Simulation summary

Formula & Space group & System & Theory & Remark & Result \\
\hline
ordered GeSe$_{0.75}$S$_{0.25}$ & P-1, triclinic & La replacing Ge, an ordered alloy, on the 2i site with 1 S + 2 Se neighbours at a mean 2.53 Å, in the growth that favours it most, with chemical potentials relative to the elements of -5.67 eV for La and 0 eV for Ge & r2SCAN+rVV10 with HSE06 band edges & not converged with the cell's size; not checked against measurements & charge-state +1 formation energy (E$_{F}$ at the VB maximum) 0.57 eV; E$_{form}$ (E$_{F}$ at midgap) 1.29 eV \\
YAl$_{3}$N$_{4}$ & Cm, monoclinic & Ni replacing Al, an ordered alloy, on the 2a site with 4 N neighbours at a mean 1.96 Å, in the growth that favours it most, with chemical potentials relative to the elements of 0 eV for Ni and -2.23 eV for Al & r2SCAN with HSE06 band edges & the host itself is unstable; the chemical potentials are unsure; not checked against measurements & charge-state +3 formation energy (E$_{F}$ at the VB maximum) 0.11 eV; charge-state +1 formation energy (E$_{F}$ at the VB maximum) 1.62 eV; charge-state 0 formation energy (E$_{F}$ at the VB maximum) 2.33 eV; charge-state -1 formation energy (E$_{F}$ at the VB maximum) 3.85 eV; charge-state -2 formation energy (E$_{F}$ at the VB maximum) 6.64 eV; E$_{form}$ (E$_{F}$ at midgap) 1.99 eV \\
cubic indium phosphide & F-43m, cubic & Cr replacing In, in the growth that favours it most, with chemical potentials relative to the elements of -0.4 eV for Cr and 0 eV for In & r2SCAN+rVV10 with HSE06 band edges & not checked against measurements & charge-state +1 formation energy (E$_{F}$ at the VB maximum) 1.13 eV; charge-state 0 formation energy (E$_{F}$ at the VB maximum) 1.63 eV; charge-state -1 formation energy (E$_{F}$ at the VB maximum) 2.66 eV; charge-state -2 formation energy (E$_{F}$ at the VB maximum) 4.50 eV; E$_{form}$ (E$_{F}$ at midgap) 1.63 eV \\
indium gallium zinc oxide (ZnInGaO$_{4}$) & R3m, rhombohedral & Au replacing Zn, in the growth that favours it most, with chemical potentials relative to the elements of 0 eV for Au and -2.18 eV for Zn & r2SCAN with HSE06 band edges & the defect may not keep this charge in a larger cell; an unsure finite-size correction; not checked against measurements & charge-state +3 formation energy (E$_{F}$ at the VB maximum) 1.02 eV \\
bixbyite indium oxide & Ia-3, cubic & W replacing In, on the 24d site with 6 O neighbours at a mean 2.19 Å, in the growth that favours it most, with chemical potentials relative to the elements of -0.2 eV for W and -0.02 eV for In & r2SCAN with HSE06 band edges + a polaron self-interaction correction & a lower state may be missing; not checked against measurements & charge-state +2 formation energy (E$_{F}$ at the VB maximum) -5.70 eV \\
ceria (CeO$_{2}$) & Fm-3m, cubic & N replacing O, in the growth that favours it most, with chemical potentials relative to the elements of -1.03 eV for N and -3.28 eV for O & r2SCAN with HSE06 band edges & not checked against measurements & charge-state +4 formation energy (E$_{F}$ at the VB maximum) -3.73 eV; charge-state +3 formation energy (E$_{F}$ at the VB maximum) -2.27 eV; charge-state +2 formation energy (E$_{F}$ at the VB maximum) -0.99 eV; charge-state 0 formation energy (E$_{F}$ at the VB maximum) 3.13 eV; charge-state -1 formation energy (E$_{F}$ at the VB maximum) 4.58 eV \\
ordered Hf$_{0.5}$Zr$_{0.5}$O$_{2}$ & Cmmm, orthorhombic & Ta replacing Zr, in the growth that favours it most, with chemical potentials relative to the elements of -0.09 eV for Ta and -2.66 eV for Zr & r2SCAN with HSE06 band edges & the host itself is unstable; the chemical potentials are unsure; not checked against measurements & charge-state +1 formation energy (E$_{F}$ at the VB maximum) -4.08 eV; charge-state 0 formation energy (E$_{F}$ at the VB maximum) 0.36 eV; E$_{form}$ (E$_{F}$ at midgap) -1.43 eV \\
wurtzite ZnO & P63mc & Y on Zn's site, in the growth that favours it most, with chemical potentials relative to the elements of -4.76 eV for Y and 0 eV for Zn & r2SCAN with HSE06 band edges & not checked against measurements & charge-state +1 formation energy (E$_{F}$ at the VB maximum) -1.47 eV; E$_{form}$ (E$_{F}$ at midgap) -0.20 eV \\